First-principles data

## LaNiCuZn (R3m), on the lattice of YNiCuZn
DFT-PBEsol results
calculated electronic band gap: 0.00 eV